Crystal, System, Theory, Remark, Result
Rh substituting for Ta in amorphous Ta50N32O18, mean over sites, PBEsol on r2SCAN geometries, not checked against measurements; a learned potential made the glass; only 2 sites gave a value; sites were chosen for an easy hop of the host's atom, binding energy to a neighbouring Ta vacancy (positive if they attract) -0.63 eV
Au on Ta's site in amorphous Ta50Si20N30, mean over sites, RPBE on r2SCAN geometries, not checked against measurements; a learned potential made the glass; only 1 site gave a value; sites were chosen for an easy hop of the host's atom, binding energy to a neighbouring Ta vacancy (positive if they attract) 0.74 eV
Zr substituting for Ta in amorphous Cu50Ta50, mean over sites, r2SCAN, not checked against measurements; a learned potential made the glass; only 1 site gave a value; sites were chosen for an easy hop of the host's atom, binding energy to a neighbouring Ta vacancy (positive if they attract) 0.85 eV
Rh substituting for Ta in amorphous TaC, mean over sites, PBEsol on r2SCAN geometries, not checked against measurements; a learned potential made the glass; some hops don't start from their lowest state; sites were chosen for an easy hop of the host's atom, binding energy to a neighbouring Ta vacancy (positive if they attract) -0.42 eV; activation energy of the vacancy hop relative to Ta's own (barrier difference less binding) -0.42 eV
Pt substituting for Ta in amorphous Ir45Ta55, mean over sites, PBEsol on r2SCAN geometries, not checked against measurements; a learned potential made the glass; only 2 sites gave a value; sites were chosen for an easy hop of the host's atom, binding energy to a neighbouring Ta vacancy (positive if they attract) -0.58 eV; barrier to hop into a neighbouring Ta vacancy 0.29 eV
V substituting for Ta in amorphous Ta4N, mean over sites, r2SCAN, not checked against measurements; a learned potential made the glass; sites were chosen for an easy hop of the host's atom, binding energy to a neighbouring Ta vacancy (positive if they attract) -0.21 eV; barrier to hop into a neighbouring Ta vacancy 0.86 eV; activation energy of the vacancy hop relative to Ta's own (barrier difference less binding) 0.29 eV